compound & symmetry & system & theory & remark & net atomic charge of Er from Bader analysis, defect charge state +1 [e] \\
\hline
tetragonal BaTiO$_3$ & - & substitutional erbium impurity at the barium site (Er$_{Ba}$) & DFT (r2SCAN) & the perfect host is probably unstable at 0 K & 2.22 \\
MgZnO$_2$ (magnesium zinc oxide) & Pmc2$_1$ & substitutional erbium impurity at the zinc site (Er$_{Zn}$), atomically ordered alloy & DFT (r2SCAN) & - & 2.09 \\